## ScRhPdCu [Pmmm, orthorhombic]
r²SCAN results
average net Bader charge per Sc atom: 1.60 e
average net Bader charge per Rh atom: -0.80 e
average net Bader charge per Pd atom: -0.71 e
average net Bader charge per Cu atom: -0.09 e

## SrCaMn(PO$_4$)$_2$ [P$\bar{1}$, triclinic]
HSE06 results
magnitude of the largest Mn magnetic moment within atomic spheres: 4.16 μB

## SiO$_2$ [P$\bar{1}$, triclinic]
r²SCAN results
electron effective mass along [100]: 0.56 m_e
conduction-band effective mass along the ac-plane normal: 0.66 m_e
effective electron mass at 2° to the c direction: 0.82 m_e
observed: SiO2 (amorphous): electron mass 0.5 m_e (film, tunnelling effective mass, thermally grown thin oxide, Fowler-Nordheim tunnelling)

## NaAlTe$_2$ [I4/mcm, tetragonal]
r²SCAN+rVV10 results
elastic stiffness C11: 29.6 GPa
elastic stiffness C12: 30.1 GPa
elastic stiffness C13: 11.1 GPa
elastic stiffness C33: 84.0 GPa
elastic stiffness C44: 14.5 GPa
elastic stiffness C66: 15.7 GPa

## KBa$_2$P$_5$O$_{15}$ [Pc, monoclinic]
r²SCAN results
rigidity modulus: 20.2 GPa
modulus of elasticity: 52.2 GPa
Poisson ratio (ν): 0.29
theoretical density: 3.43 g/cm3
incompressibility K: 41.7 GPa
universal anisotropy: 0.47

## Cs3PdBr5 [P4/mbm]
r²SCAN+rVV10 results
mean Bader basin volume V$_{Bader}$ of Cs: 38.8 Å³
mean Bader basin volume V$_{Bader}$ of Pd: 25.2 Å³
mean Bader basin volume V$_{Bader}$ of Br: 40.7 Å³

## Hf$_2$NbZn$_6$ [P6/mmm, hexagonal]
r²SCAN results
ε″ (interband, 0.5 eV): 37
ε″ (interband, 0.75 eV): 32
ε″ (interband, 1 eV): 26
ε″ (interband, 1.25 eV): 22
ε″ (interband, 1.5 eV): 22
ε″ (interband, 2 eV): 17

## Ba$_2$GaSe$_4$ [P2$_1$/c, monoclinic]
r²SCAN+rVV10 results
electron density-of-states effective mass: 2.0 m_e
effective conduction band density of states (300 K): 7.1e+19 cm⁻³
CB1–CB2 separation: 0.00 eV
m$_h$: 1.6 m_e
density-of-states mass m$_d$* for holes: 3.8 m_e
N$_V$ (300 K): 1.9e+20 cm⁻³

## IrInSb [F$\bar{4}$3m, cubic]
r²SCAN results
mean Bader basin volume V$_{Bader}$ of Ir: 23.6 Å³
mean Bader basin volume V$_{Bader}$ of In: 18.0 Å³
mean Bader basin volume V$_{Bader}$ of Sb: 23.0 Å³

## Na2Pb3CeSe6 [C2/m]
r²SCAN+rVV10 results
main component V$_{zz}$ of the EFG tensor at Na: -0.152 ×10²¹ V/m²
asymmetry parameter of the electric field gradient at Na: 0.69
magnitude of e²qQ/h at the Na site: 0.383 MHz
highest nuclear quadrupole resonance frequency of sodium: 0.206 MHz

## K$_2$LaPaS$_4$ [P2/m, monoclinic]
r²SCAN+rVV10 results
net spin moment: 0.00 μ_B/atom

## PaCl$_4$ [I4$_1$/amd, tetragonal]
r²SCAN+rVV10 results
electron density-of-states effective mass: 13 m_e
effective conduction band density of states (300 K): 1.1e+21 cm⁻³
CB1–CB2 separation within the CBM spin channel: 0.11 eV
density-of-states mass m$_d$* for holes: 23 m_e
N$_V$ (300 K): 2.8e+21 cm⁻³
energy separation to the next valence band of the same spin: 2.19 eV